Computed values

AcAgTe2 in P-421m, tetragonal by r2SCAN+rVV10 → static dielectric constant 15.0
Ti3Mo in Cmcm, orthorhombic by r²SCAN (remark: the magnetic order is undecided) → largest atomic moment 0.53 μB, magnetisation 0.00 T, size of the spin polarisation at Fermi level 0.0 %
Sr3Ca2Ge3 in I4cm by r²SCAN → formation energy -0.67 eV per atom
diniobium nitride in P63/mmc, hexagonal by r²SCAN → formation energy -0.76 eV per atom [experiment: Nb2N (β, hexagonal, L'3 type, P63/mmc): formation enthalpy = -61.1 kcal/mol (298 K)]